Calculated properties

Formula & Space group & System & Theory & Remark & γ_surf [J m⁻²] \\
\hline
NaSn3Te4 & Cmmm & (010) surface & r2SCAN+rVV10 & - & 0.31 \\
AlTi2O5 & Cmcm & (0 2 3)-oriented surface & DFT (r2SCAN) & - & 0.92 \\
CaYO2(O2) & Cm & (1 1 -2)-oriented surface & DFT (r2SCAN) & may be polar & 0.77 \\
Sc3Hf3N5 & Cm & (1 0 -1)-oriented surface & DFT (r2SCAN) & - & 1.61 \\
Fe8Pt & I4/mmm & (3 0 1)-oriented surface & DFT (r2SCAN) & - & 2.38 \\
V3MoO6 & R3 & (10-14)-oriented surface & r2SCAN+U+rVV10 & may be polar & 2.03 \\
La3TlO & Pm-3m & (1 1 1)-oriented surface & r2SCAN+rVV10 & - & 1.17 \\
Mg7MnSc16O32 & P-43m & (1 0 0)-oriented surface & DFT (r2SCAN) & may be polar & 1.82 \\
BiInTe & Pnma & (1 0 1)-oriented surface & r2SCAN+rVV10 & - & 0.51 \\
YTiSbO6 & P312 & (0001) surface & r2SCAN+rVV10 & - & 1.48 \\
CaInI3 & Cmcm & (0 1 0)-oriented surface & r2SCAN+rVV10 & - & 0.19 \\
Y5Ge3 & P6_3/mcm & (0001)-oriented surface & DFT (r2SCAN) & - & 1.19 \\
YCu4Ga & Cmmm & (1 1 0)-oriented surface & DFT (r2SCAN) & - & 1.53 \\
Ti4N & C2/m & (20-1) surface & DFT (r2SCAN) & - & 2.10 \\
A15 Cr3Ir & - & (1 1 1)-oriented surface & DFT (r2SCAN) & - & 2.48 \\
BiMgO3 & R3 & (01-12)-oriented surface & DFT (r2SCAN) & may be polar & 0.65 \\